Computed values

1. α-alumina (space group R-3c), Zn_{Al}-Zn_{Al} complex, charge 0, spin 1, about Ci symmetry, nucleus: O with 4 Al at 1.87 to 2.01 Å, 2.59 Å from the atom with the most spin, mean of 2 alike: r²SCAN on HSE06 geometries (remark: HSE06, which gave the structure, may spread the hole too far) electric quadrupole interaction constant eQV_zz/h of O-17 1.39 MHz, local spin population from Voronoi analysis 0.064 electrons
2. monoclinic hafnium oxide (space group P2_1/c), Si_{Hf}-Ta_{Hf} complex, charge 0, spin 1/2, about C1 symmetry, nucleus: O with 1 Si at 1.67 Å and 2 Hf at 2.11 to 2.17 Å, 1.67 Å from the atom with the most spin: r²SCAN on HSE06 geometries electric quadrupole interaction constant eQV_zz/h of O-17 -2.84 MHz, local spin population from Voronoi analysis 0.053 electrons
3. ordered Hf0.5Zr0.5O2 (space group Pc), Ga_{Hf}-Ga_{Hf} complex, polar orthorhombic phase, Hf and Zr in alternate (001) planes, charge -1, spin 1/2, about C1 symmetry, nucleus: O with 1 Hf at 2.04 Å, 1 Ga at 2.16 Å, 1 Zr at 2.16 Å and 1 O at 2.27 Å, 2.27 Å from the atom with the most spin: r²SCAN on HSE06 geometries (remark: this charge is never the stable one) electric quadrupole interaction constant eQV_zz/h of O-17 -3.61 MHz, local spin population from Voronoi analysis 0.276 electrons